DFT results

pristine CoSi<sub>2</sub>(111) terminated by a complete Si–Co–Si triple layer, surface Co atom (bonded to 6 Si, and to O and Mo of the adsorbate; 0.5 Å below the adsorbate-free surface's top heavy atom; one of 2 alike) beside intact adsorbed MoO2Cl2, areal coverage of 0.91 per square nanometer | RPBE ΔSCF on r2SCAN+rVV10 geometries (remark: its lab check passed, but had no case like this; partly dissociated, with a bond stretched by over 18%; its calibration, in a metal, may not carry over) | Co 2p3/2 XPS peak position on a Fermi-referenced binding-energy scale calibrated with one measured line: 778.53 eV
clean Co(0001) surface, surface Co atom (bonded to 9 Co, and to 2 O of the adsorbate; 0.2 Å above the adsorbate-free surface's top heavy atom) beside reacted H2O2 (split into 2 × OH (on Co)), areal coverage of 1.19 per square nanometer | r2SCAN ΔSCF on r2SCAN+rVV10 geometries (remark: its calibration, in a metal, may not carry over; other products may be lower; about the mean of a spin-split line) | Co 2p3/2 XPS peak position on a Fermi-referenced binding-energy scale calibrated with one measured line: 778.35 eV